Simulation summary

rhombohedral SnCoF6 (R-3), calculated at 300 K by r2SCAN+U => median phonon MFP for thermal transport 17 nm, median heat-carrier speed 2.8 km s⁻¹, median τ of heat-carrying phonons 6.2 ps